Calculated properties

trigonal PdTeSe (P3m1, #156) by DFT-r2SCAN -> length of lattice vector a 3.923 Å, c 5.075 Å, mass density 7.686 g cm⁻³, mean distance to the closest neighbouring atom 2.617 Å, minimum distance between any two atoms 2.594 Å
hexagonal MoN (molybdenum mononitride) (P6₃/mmc, #194) by PW91 -> density of electronic states g(E) within roughly 0.4 eV on either side of the Fermi level 0.429 states/eV per atom